compound	space group	functional	result
tetragonal La2YMgFe	P4/mmm	DFT-r2SCAN	electric field gradient Vzz at Mg -0.15 ×10²¹ V/m²; Mg quadrupolar asymmetry parameter ηQ 0.00; magnitude of CQ(Mg) 0.741 MHz; highest ν_NQR(Mg) 0.222 MHz; electric field gradient Vzz at Fe -4.96 ×10²¹ V/m²; Fe quadrupolar asymmetry parameter ηQ 0.00
C32H32N6O2	P-1	r²SCAN+rVV10	electric field gradient Vzz at O 15.1 ×10²¹ V/m²; O quadrupolar asymmetry parameter ηQ 0.59; magnitude of CQ(O) 9.33 MHz; highest ν_NQR(O) 2.64 MHz
monoclinic Ca2Cu2Zn3	C2/m	DFT-r2SCAN	electric field gradient Vzz at Ca -2.43 ×10²¹ V/m²; Ca quadrupolar asymmetry parameter ηQ 0.74; magnitude of CQ(Ca) 2.40 MHz; highest ν_NQR(Ca) 0.483 MHz; electric field gradient Vzz at Cu 4.97 ×10²¹ V/m²; Cu quadrupolar asymmetry parameter ηQ 0.26
tetragonal BaY4In5	P4/mmm	DFT-r2SCAN	electric field gradient Vzz at Ba -9.25 ×10²¹ V/m²; Ba quadrupolar asymmetry parameter ηQ 0.00; magnitude of CQ(Ba) 52.8 MHz; highest ν_NQR(Ba) 26.4 MHz
Ca3InAl	Cmcm	DFT-r2SCAN	electric field gradient Vzz at In -1.97 ×10²¹ V/m²; In quadrupolar asymmetry parameter ηQ 0.10; magnitude of CQ(In) 36.8 MHz; highest ν_NQR(In) 6.12 MHz; electric field gradient Vzz at Al -0.51 ×10²¹ V/m²; Al quadrupolar asymmetry parameter ηQ 0.08
monoclinic iron oxyfluoride	P2_1/c	r²SCAN+U	electric field gradient Vzz at F -7.75 ×10²¹ V/m²; F quadrupolar asymmetry parameter ηQ 0.88
trigonal RbCaPuBr6	P-31c	r²SCAN+U	electric field gradient Vzz at Rb -0.51 ×10²¹ V/m²; Rb quadrupolar asymmetry parameter ηQ 0.50; magnitude of CQ(Rb) 1.66 MHz; highest ν_NQR(Rb) 0.861 MHz; electric field gradient Vzz at Ca -0.122 ×10²¹ V/m²; Ca quadrupolar asymmetry parameter ηQ 0.85
Mg2WRh5B2	P4/mbm	DFT-r2SCAN	electric field gradient Vzz at B 0.15 ×10²¹ V/m²; B quadrupolar asymmetry parameter ηQ 0.52; magnitude of CQ(B) 0.145 MHz; highest ν_NQR(B) 0.076 MHz
LaCu2Ag	R-3m	DFT-r2SCAN	electric field gradient Vzz at La -4.07 ×10²¹ V/m²; La quadrupolar asymmetry parameter ηQ 0.00; magnitude of CQ(La) 20.3 MHz; highest ν_NQR(La) 4.35 MHz; electric field gradient Vzz at Cu 7.02 ×10²¹ V/m²; Cu quadrupolar asymmetry parameter ηQ 0.00
La3Ga4Al2	C2/m	DFT-r2SCAN	electric field gradient Vzz at Al 0.33 ×10²¹ V/m²; Al quadrupolar asymmetry parameter ηQ 0.41; magnitude of CQ(Al) 1.18 MHz; highest ν_NQR(Al) 0.345 MHz
CdHPO3	R-3	DFT-r2SCAN	electric field gradient Vzz at Cd -5.43 ×10²¹ V/m²; Cd quadrupolar asymmetry parameter ηQ 0.68; electric field gradient Vzz at H 1.73 ×10²¹ V/m²; H quadrupolar asymmetry parameter ηQ 0.01; magnitude of CQ(H) 0.119 MHz; highest ν_NQR(H) 0.090 MHz
Sn2SeS3	Pm	r²SCAN+rVV10	electric field gradient Vzz at Se -5.43 ×10²¹ V/m²; Se quadrupolar asymmetry parameter ηQ 0.47
monoclinic CaPt2In2	P2_1/m	DFT-r2SCAN	electric field gradient Vzz at Ca 3.81 ×10²¹ V/m²; Ca quadrupolar asymmetry parameter ηQ 0.38; magnitude of CQ(Ca) 3.76 MHz; highest ν_NQR(Ca) 0.794 MHz
monoclinic RbCoVF6	C2/c	r²SCAN+U	electric field gradient Vzz at Rb -0.88 ×10²¹ V/m²; Rb quadrupolar asymmetry parameter ηQ 0.19; magnitude of CQ(Rb) 2.83 MHz; highest ν_NQR(Rb) 1.42 MHz; electric field gradient Vzz at Co 9.41 ×10²¹ V/m²; Co quadrupolar asymmetry parameter ηQ 0.48
LaYAu4	C2/m	DFT-r2SCAN	electric field gradient Vzz at La -3.72 ×10²¹ V/m²; La quadrupolar asymmetry parameter ηQ 0.92; magnitude of CQ(La) 18.5 MHz; highest ν_NQR(La) 3.61 MHz; electric field gradient Vzz at Y 1.61 ×10²¹ V/m²; Y quadrupolar asymmetry parameter ηQ 0.62
tetragonal ScMnSb2	P4/nmm	DFT-r2SCAN	electric field gradient Vzz at Sc -1.22 ×10²¹ V/m²; Sc quadrupolar asymmetry parameter ηQ 0.00; magnitude of CQ(Sc) 6.52 MHz; highest ν_NQR(Sc) 1.40 MHz; electric field gradient Vzz at Mn -0.41 ×10²¹ V/m²; Mn quadrupolar asymmetry parameter ηQ 0.00